Task: estimate the r2SCAN+rVV10 result for Rh(001)/Sr-ended SrHfO$_{3}$(010) (orthorhombic perovskite structure) (remark: this method failed a lab check: a work of adhesion's change between two substrates).
Answer: work of separation 1.34 J m⁻², adhesion work (no more than twice the surface energy of the metal) 1.34 J m⁻² and Young–Dupré contact angle 124 deg

Task: estimate the r2SCAN+rVV10 result for Al3Sc(111) on ZrC(001) (rock salt structure).
Answer: work of separation 2.09 J m⁻², adhesion work (no more than twice the surface energy of the metal) 2.09 J m⁻², Young–Dupré contact angle 67 deg and interfacial distance 2.44 angstrom

Task: estimate the r2SCAN+rVV10 result for Ce(001)/LaScO$_{3}$(100) (orthorhombic perovskite structure) (remark: this method failed a lab check: a work of adhesion's change between two substrates).
Answer: work of separation 1.63 J m⁻², adhesion work (no more than twice the surface energy of the metal) 1.63 J m⁻² and Young–Dupré contact angle 83 deg

Q: What does r2SCAN+rVV10 give for Pbam Ti$_{9}$Se$_{2}$(100)/Ia$\bar{3}$ Dy$_{2}$O$_{3}$(110) (remark: this method failed a lab check: work of separation)?
A: The work of separation is 2.06 J m⁻².

Task: estimate the r2SCAN+rVV10 result for Imma BaAg$_{2}$(011)/F$\bar{4}$3m CdS(110) (remark: this method failed a lab check: work of separation).
Answer: work of separation 1.10 J m⁻²

Task: estimate the r2SCAN+rVV10 result for Pm-3m NiAl(111) on P4/nmm HfSiS(001).
Answer: work of separation 1.59 J m⁻², shortest nearest-neighbor distance across the interface 2.10 angstrom and ΔΦ (film relative to the substrate) -0.31 eV

Q: What does r2SCAN+rVV10 give for R3m InSe(0001)/Fm$\bar{3}$m Ar(111)?
A: The work of separation is 0.11 J m⁻², the shortest nearest-neighbor distance across the interface is 3.84 angstrom and the dipole potential step across the interface is 0.05 eV.

Task: estimate the r2SCAN+rVV10 result for R$\bar{3}$c InF$_{3}$(0001)/P$\bar{3}$m1 La$_{2}$O$_{3}$(0001).
Answer: work of separation 1.35 J m⁻², shortest nearest-neighbor distance across the interface 2.03 angstrom and dipole potential step across the interface 0.60 eV

Task: estimate the r2SCAN+rVV10 result for F$\bar{4}$3m GaAs(110)/F$\bar{4}$3m ZnS(110).
Answer: work of separation 1.43 J m⁻², shortest nearest-neighbor distance across the interface 2.36 angstrom and dipole potential step across the interface -0.04 eV

Q: What does r2SCAN+rVV10 give for P21/m Ta2Se3(10-1) on Immm RbO(001) (remark: this method failed a lab check: work of separation)?
A: The work of separation is 0.46 J m⁻².

Task: estimate the r2SCAN+rVV10 result for Sc(0001)/RuO$_{2}$(110) (rutile structure) (remark: this method failed its lab check).
Answer: work of separation 6.50 J m⁻², adhesion work (no more than twice the surface energy of the metal) 3.00 J m⁻² and Young–Dupré contact angle 0 deg

Task: estimate the r2SCAN+rVV10 result for Pnnm Pd$_{2}$B(010)/Cmcm SnSe(010) (remark: this method failed a lab check: work of separation).
Answer: work of separation 1.12 J m⁻²

Q: What does r2SCAN+rVV10 give for Pnma Ni$_{2}$Si(001)/C2/m CuAl(11$\bar{2}$)?
A: The work of separation is 3.71 J m⁻², the shortest nearest-neighbor distance across the interface is 2.31 angstrom and the ΔΦ (film relative to the substrate) is 0.45 eV.

Q: What does r2SCAN+rVV10 give for Imm2 Cu$_{2}$GeTe$_{3}$(010)/F$\bar{4}$3m CuCl(110) (remark: this method failed a lab check: work of separation)?
A: The work of separation is 0.23 J m⁻².

Q: What does r2SCAN+rVV10 give for P63/mmc Ti3Al(0001) on Fm-3m Pd(111)?
A: The work of separation is 5.47 J m⁻², the shortest nearest-neighbor distance across the interface is 2.32 angstrom and the ΔΦ (film relative to the substrate) is -0.98 eV.

Task: estimate the r2SCAN+rVV10 result for Pmc21 ScAlN2(110) [wurtzite (10-10)] on P3121 BeF2(10-10).
Answer: work of separation 1.94 J m⁻², shortest nearest-neighbor distance across the interface 1.68 angstrom and dipole potential step across the interface -2.43 eV

Q: What does r2SCAN+rVV10 give for P6$_{3}$/m Nb$_{3}$Te$_{4}$(10$\bar{1}$0)/I4$_{1}$/a SrAu$_{2}$O$_{4}$(112) (remark: this method failed a lab check: work of separation)?
A: The work of separation is 2.98 J m⁻².

Task: estimate the r2SCAN+rVV10 result for Pmmn CuTe(001) on Fm-3m HfN(100).
Answer: work of separation 1.43 J m⁻², shortest nearest-neighbor distance across the interface 2.99 angstrom and ΔΦ (film relative to the substrate) 2.49 eV

Q: What does r2SCAN+rVV10 give for Cmcm YGe(010)/Pm$\bar{3}$m TbZn(111)?
A: The work of separation is 2.36 J m⁻², the shortest nearest-neighbor distance across the interface is 2.51 angstrom and the ΔΦ (film relative to the substrate) is 0.66 eV.

Task: estimate the r2SCAN+rVV10 result for P$\bar{3}$m1 Sb$_{2}$Te(0001)/Cmcm VB(010).
Answer: work of separation 2.34 J m⁻², shortest nearest-neighbor distance across the interface 2.56 angstrom and ΔΦ (film relative to the substrate) 0.49 eV

Task: estimate the r2SCAN+rVV10 result for C2/m AlNbO4(001) on P42/nmc ZrO2(101).
Answer: work of separation 1.75 J m⁻², shortest nearest-neighbor distance across the interface 2.02 angstrom and dipole potential step across the interface 0.34 eV

Task: estimate the r2SCAN+rVV10 result for Im$\bar{3}$m Cr(110)/Imma MgB$_{7}$(010) (remark: this method failed a lab check: work of separation).
Answer: work of separation 2.66 J m⁻²

Task: estimate the r2SCAN+rVV10 result for I4$_{1}$/amd Sn(100)/Pnma LaBO$_{3}$(011) (remark: this method failed a lab check: work of separation).
Answer: work of separation 0.46 J m⁻²

Q: What does r2SCAN+rVV10 give for Mo(110)/YF$_{3}$(001) (β-YF3 structure) (remark: this method failed a lab check: a work of adhesion's change between two substrates)?
A: The work of separation is 0.92 J m⁻², the adhesion work (no more than twice the surface energy of the metal) is 0.92 J m⁻² and the Young–Dupré contact angle is 137 deg.